| Formula | Space group | Method | Electron effective mass [electron masses] |
|---|---|---|---|
| CaIn2P2 | P63/mmc | r²SCAN | 0.29 |
| KC2O2N5 | P-1 | r²SCAN | 23.00 |